DFT results

formula	symmetry	case	method	density of states N(E) averaged over approximately EF ± 0.4 eV [states/eV per atom]
Cr₂Mn₃Al	P4/mmm	-	optB86b-vdW	0.881
Zn₂Sn₂PBi₂Sb	P1	-	PBEsol+D3	0.093
ZrNb₂N	P4/nmm	-	r2SCAN	0.735
Hf₂CuPd	P2₁/m	SL with (m, n) = (2, 2)	HSE06	0.410